Calculated properties

According to BEEF-vdW on rescaled rev-vdW-DF2 geometries, TiSi2(131) (C54 structure) with mixed Si/Ti termination and subsurface interstitial N (axes a < b < c, the most weakly bound atom of an adsorbed layer of 9.5 N atoms/nm² (7 per cell), with the others left on the surface, most stable site 2.15 to 4.3 Å deep) (remark: the same calculation in rev-vdW-DF2 missed its lab check on pure metals; the layer reconstructs the surface, and other reconstructions may be lower) has an energy relative to N on the surface of 1.73 eV.